1. β-Ga2O3 (space group C2/m), aluminum substituting for gallium adjacent to lithium substituting for gallium, charge +1, spin 3/2, on the Ga site with 4 O at a mean 1.84 Å and the Ga site with 6 O at a mean 2.00 Å, about C1 symmetry, nucleus: O with 1 Al at 1.94 Å, 1 Li at 1.94 Å and 1 Ga at 2.05 Å, with the most spin: r²SCAN on HSE06 geometries (remark: the ground state is unsure) quadrupolar coupling constant χ of oxygen-17 -13.8 MHz, integrated spin magnetization in the atom's Voronoi volume 0.859 electrons
2. wurtzite-structure Al0.67Sc0.33N containing 8.33 at.% zinc and 8.33 at.% hafnium relative to total cations, stress-free, one quasi-random Al24Sc16Hf4Zn4N48 cell, uniform polarization reversal through the layered hexagonal structure: r²SCAN+rVV10 average anion displacement relative to the cations 0.931 Å, effective anion charge averaged over the switching path -3.07 e